At the DFT-r2SCAN level, SnSiGe2 (space group Pmm2) shows a lattice parameter a of 4.121 Å, a cell length b of 8.261 Å and a c-axis length of 11.68 Å. At the DFT-PBEsol level, substitutional Mn on the Fe site (site 2 of 4) in SnFe8Hf3 (space group Cm) (1 in every 24 substituted) shows a lattice parameter a of 8.422 Å, a cell length b of 4.863 Å, a c-axis length of 8.427 Å, a doped-site bond distance d_avg, averaged over the 6 nearest neighbours of 2.426 Å and a per-atom volume change ΔV/V_0 of 0.040 %. At the DFT-r2SCAN level, K substituting for Ba in Ba2SrGa (space group P4/mmm) (1 in 16) shows a lattice parameter a of 4.194 Å, a c-axis length of 10.70 Å, a doped-site bond distance d_avg, averaged over the 13 nearest neighbours of 4.073 Å and a per-atom volume change ΔV/V_0 of 0.168 %. At the DFT-PBEsol level, Se substituting for Cl in PrTeCl (space group P4/nmm) (25% Se) shows a lattice parameter a of 4.416 Å, a c-axis length of 8.074 Å, a doped-site bond distance d_avg, averaged over the 8 nearest neighbours of 3.006 Å and a per-atom volume change ΔV/V_0 of 0.201 %.